Simulation summary

According to r2SCAN, TiCo3 (#225) has a misfit strain for the best simple symmetry-preserving match to GaAs(111) of 2.0 %.